Simulation summary

We ran DFT-PBE on the (111) surface of Al3Ag (Pm-3m) (11.6 Å film) (remark: doubtful: it includes the strain energy of another functional's geometry) and found that its surface formation energy is 0.58 J m-2.
We ran SevenNet-l3i5 (machine-learned potential) on a (100)-oriented ordered Zr0.5Ti0.5O2 surface (C2/m, #12) (12.2-Å-thick slab) and found that its surface formation energy is 0.78 J m-2.